Q: What does PBEsol give for AlPdAg2 in F-43m, cubic?
A: The E_form is -0.3 eV/atom.

Q: What does LDA give for Sn3CdO4 in Cm, monoclinic (remark: doubtful: it includes the strain energy of another functional's geometry)?
A: The E_form is -1.3 eV/atom.

Q: What does LDA give for NbSiCSn in R3m, rhombohedral?
A: The E_form is 0.6 eV/atom.

Task: estimate the revTPSS result for TaMnBa2O6 in P4/mmm, tetragonal (remark: doubtful: it includes the strain energy of another functional's geometry).
Answer: E_form -2.7 eV/atom

Task: estimate the PET-OMat-S (machine-learned potential) result for Fe2N3 in P-3m1, trigonal.
Answer: E_form 0.2 eV/atom

Task: estimate the PBEsol result for Ag2AuBr3 in Cmcm, orthorhombic.
Answer: E_form -0.3 eV/atom

Q: What does LDA give for a sheet of ZrSnS4?
A: The E_form is -1.0 eV/atom.

Q: What does SCAN give for ZrAl2CaO6 in R32, rhombohedral (remark: doubtful: it includes the strain energy of another functional's geometry)?
A: The E_form is -3.5 eV/atom.

Task: estimate the PET-MAD-S 1.6 (machine-learned potential) result for Zn6S4SeTe in P3m1.
Answer: E_form -0.9 eV/atom

Q: What does SCAN give for HgZnSSe in P4/mmm (remark: doubtful: it includes the strain energy of another functional's geometry)?
A: The E_form is -0.2 eV/atom.

Task: estimate the PBE result for Pb7S4Se3 in R3m, rhombohedral.
Answer: E_form -0.6 eV/atom

Q: What does PBE give for In2ScYN4 in R-3m, rhombohedral (remark: doubtful: it includes the strain energy of another functional's geometry)?
A: The E_form is -0.9 eV/atom.

Q: What does PBEsol give for LiTaTeO6 in Imma?
A: The E_form is -1.9 eV/atom.

Q: What does PET-OMAD-S (machine-learned potential) give for Sn4Au3Pt in P2/m, monoclinic?
A: The E_form is -0.3 eV/atom.

Q: What does LDA give for AlYScN3 in P3m1, trigonal?
A: The E_form is -1.9 eV/atom.

Task: estimate the PET-OMAD-S (machine-learned potential) result for Al2ScBSb4 in P3m1, trigonal.
Answer: E_form 0.1 eV/atom

Q: What does PBEsol give for CdZnSSe in Pmm2?
A: The E_form is -0.7 eV/atom.

Task: estimate the PBEsol result for WIr3O8 in Cmmm (remark: doubtful: it includes the strain energy of another functional's geometry).
Answer: E_form -1.1 eV/atom

Q: What does PBE give for ordered Al0.25In0.75N in Cm, monoclinic?
A: The E_form is -0.3 eV/atom.

Task: estimate the BLYP result for MoNb2Ta2C5 in Imm2, orthorhombic (remark: doubtful: it includes the strain energy of another functional's geometry).
Answer: E_form -0.5 eV/atom

Q: What does LDA give for TiSc2ZnO6 in R3, rhombohedral?
A: The E_form is -3.4 eV/atom.

Q: What does PET-OMat-S (machine-learned potential) give for ordered PbSe0.5Te0.5 in P-4m2, tetragonal?
A: The E_form is -0.3 eV/atom.

Q: What does PBE+D3 give for HgPI in R3m, rhombohedral (remark: doubtful: it includes the strain energy of another functional's geometry)?
A: The E_form is 0.0 eV/atom.

Task: estimate the PET-MAD-S 1.6 (machine-learned potential) result for ordered RbCl0.5Br0.5 in P4mm, tetragonal.
Answer: E_form -2.1 eV/atom